Calculated properties

Q: What does r²SCAN give for a Zn atom (bonded to 5 O; to 4 O without the defect; 3.17 Å from the defect) at interstitial H (charge -1; as a hydroxyl; nearest metals Ga at 2.4 Å, Ga at 2.5 Å, Zn at 2.5 Å, Zn at 3.2 Å and In at 3.4 Å) in amorphous InGaZnO4 of low density (4.75 g/cm³) (remark: not checked against measurements; a learned potential made the glass; metals trap two of the electrons, and in HSE06 such forms are almost never as stable as charge +1; includes a lasting rearrangement of the glass; without the cell's charged background, about 0.2 eV higher per unit of positive charge; with the core hole its sign may differ)?
A: The initial-state contribution to the Zn 1s binding energy shift from the average over Zn atoms in the defect-free film is 0.30 eV and the initial-state contribution to the Zn 1s binding energy shift, referenced to the same atom with no defect present is 0.53 eV.